Computed values

| formula | symmetry | system | theory | deepest defect level measured from the nearest band edge [eV] | acceptor transition level of the dopant relative to the valence-band maximum [eV] |
|---|---|---|---|---|---|
| ordered Ge$_{0.25}$Si$_{0.75}$C | Pmn2$_{1}$ | $\mathrm{B_{C}}$ defect | r2SCAN+rVV10, against HSE06's band edges | 0.30 | 0.30 |